{"compound": "Cd2STe", "space_group": "#156", "system": "(0001) plane strained biaxially by +1.5%", "method": "MACE-MPA-0 (machine-learned potential)", "ΔE vs. the undeformed cell [meV atom⁻¹]": 2.860, "mean in-plane normal stress in the tension-positive convention [GPa]": 0.957}
{"compound": "SeTe3Zn4", "space_group": "#160", "system": "uniaxial strain ∥ [0001]: +1.5%", "method": "PBE", "ΔE vs. the undeformed cell [meV atom⁻¹]": 1.400, "σ (uniaxial, tension positive) [GPa]": 1.146}
{"compound": "SnGe2SiO8", "space_group": "Cmmm", "system": "-1% uniaxial strain along [100]", "method": "MACE-MPA-0 (machine-learned potential)", "ΔE vs. the undeformed cell [meV atom⁻¹]": 1.230, "σ (uniaxial, tension positive) [GPa]": -4.005}
{"compound": "rubidium graphite (RbC8)", "space_group": "#191", "system": "(0001) plane strained biaxially by -3%", "method": "CHGNet 0.3.0 (machine-learned potential)", "ΔE vs. the undeformed cell [meV atom⁻¹]": 46.92, "mean in-plane normal stress in the tension-positive convention [GPa]": -17.68}
{"compound": "wurtzite copper iodide", "system": "uniaxial strain ∥ [0001]: +2%", "method": "AM05", "ΔE vs. the undeformed cell [meV atom⁻¹]": 1.897}
{"compound": "GeO6Si2", "space_group": "#5", "system": "uniaxial strain ∥ [001]: -1%", "method": "PBE", "ΔE vs. the undeformed cell [meV atom⁻¹]": 0.386, "σ (uniaxial, tension positive) [GPa]": -0.868}
{"compound": "GaInO6Sc2", "space_group": "#146", "system": "(0001) plane strained biaxially by +1.5%", "method": "MACE-MPA-0 (machine-learned potential)", "ΔE vs. the undeformed cell [meV atom⁻¹]": 5.442, "mean in-plane normal stress in the tension-positive convention [GPa]": 4.839}
{"compound": "hafnium titanate (HfTiO4)", "space_group": "#18", "system": "(001) plane strained biaxially by -1%", "method": "PET-OMat-S (machine-learned potential)", "ΔE vs. the undeformed cell [meV atom⁻¹]": 2.341, "mean in-plane normal stress in the tension-positive convention [GPa]": -3.305}
{"compound": "CdMoO6Te", "space_group": "#113", "system": "(001) plane strained biaxially by +1.2%", "method": "PET-OMat-S+D3(BJ) (machine-learned potential)", "ΔE vs. the undeformed cell [meV atom⁻¹]": 2.117, "mean in-plane normal stress in the tension-positive convention [GPa]": 1.956}
{"compound": "wurtz-stannite copper zinc silicon sulfide", "system": "(001) plane strained biaxially by -1.2%", "method": "PET-OMat-S (machine-learned potential)", "ΔE vs. the undeformed cell [meV atom⁻¹]": 2.688, "mean in-plane normal stress in the tension-positive convention [GPa]": -1.977}
{"compound": "Ge5Si3", "space_group": "#6", "system": "(010) plane strained biaxially by +2%", "method": "PBE", "ΔE vs. the undeformed cell [meV atom⁻¹]": 8.968, "mean in-plane normal stress in the tension-positive convention [GPa]": 3.041}
{"compound": "CaSe4Sr3", "space_group": "#65", "system": "(001) plane strained biaxially by -0.8%", "method": "PET-OMAD-S+D3(BJ) (machine-learned potential)", "ΔE vs. the undeformed cell [meV atom⁻¹]": 1.089, "mean in-plane normal stress in the tension-positive convention [GPa]": -0.803}
{"compound": "AlCu", "space_group": "#123", "system": "+2.25% (001) biaxial strain, out-of-plane dimension fixed", "method": "PBEsol", "remark": "doubtful", "ΔE vs. the undeformed cell [meV atom⁻¹]": 10.35}
{"compound": "MgO2Zn", "space_group": "#166", "system": "uniaxial strain ∥ [1-100]: -1.6%", "method": "rigid-ion Morse (force field)", "ΔE vs. the undeformed cell [meV atom⁻¹]": 2.080, "σ (uniaxial, tension positive) [GPa]": -4.494}
{"compound": "GaInN2", "space_group": "#156", "system": "+2.4% uniaxial deformation along [1-100], cell otherwise fixed", "method": "GFN1-xTB (tight binding)", "ΔE vs. the undeformed cell [meV atom⁻¹]": 3.546, "σ (uniaxial, tension positive) [GPa]": 3.115}
{"compound": "Sb2Se2Te", "space_group": "#166", "system": "+2% (0001) biaxial strain, out-of-plane dimension fixed", "method": "PET-MAD-S 1.6+D3(BJ) (machine-learned potential)", "ΔE vs. the undeformed cell [meV atom⁻¹]": 6.839, "mean in-plane normal stress in the tension-positive convention [GPa]": 1.834}
{"compound": "manganese(II) sulfide (MnS)", "space_group": "#166", "system": "+3.6% (0001) biaxial strain, out-of-plane dimension fixed", "method": "PET-OMat-S (machine-learned potential)", "ΔE vs. the undeformed cell [meV atom⁻¹]": 11.99, "mean in-plane normal stress in the tension-positive convention [GPa]": 2.961}
{"compound": "aluminum thiophosphate (AlPS4)", "space_group": "#112", "system": "(001) plane strained biaxially by +3%", "method": "PBE+D3(BJ)", "ΔE vs. the undeformed cell [meV atom⁻¹]": 7.360, "mean in-plane normal stress in the tension-positive convention [GPa]": 1.692}
{"compound": "indium (In)", "space_group": "#220", "system": "(001) plane strained biaxially by -3%", "method": "LDA", "remark": "doubtful", "ΔE vs. the undeformed cell [meV atom⁻¹]": 6.306}
{"compound": "O8Si3Sn", "space_group": "#12", "system": "uniaxial strain ∥ [010]: -2%", "method": "rigid-ion Morse (force field)", "ΔE vs. the undeformed cell [meV atom⁻¹]": 4.336, "σ (uniaxial, tension positive) [GPa]": -7.797}
{"compound": "KLaO6Zr2", "space_group": "#121", "system": "+2.4% (001) biaxial strain, out-of-plane dimension fixed", "method": "PBEsol", "remark": "doubtful: two programs disagree under PBEsol", "ΔE vs. the undeformed cell [meV atom⁻¹]": 16.04}
{"compound": "BaFe2PbO6", "space_group": "P4/mmm", "system": "-1.6% biaxial strain in the (001) plane", "method": "MACE-MPA-0 (machine-learned potential)", "ΔE vs. the undeformed cell [meV atom⁻¹]": 4.100, "mean in-plane normal stress in the tension-positive convention [GPa]": -3.295}
{"compound": "Ag2AlInTe4", "space_group": "I-4", "system": "+1.6% biaxial strain in the (001) plane", "method": "PET-MAD-S 1.6 (machine-learned potential)", "ΔE vs. the undeformed cell [meV atom⁻¹]": 2.030, "mean in-plane normal stress in the tension-positive convention [GPa]": 0.625}
{"compound": "cassiterite (tin dioxide)", "system": "(110) plane strained biaxially by -2%", "method": "LDA", "ΔE vs. the undeformed cell [meV atom⁻¹]": 16.44, "mean in-plane normal stress in the tension-positive convention [GPa]": -11.73}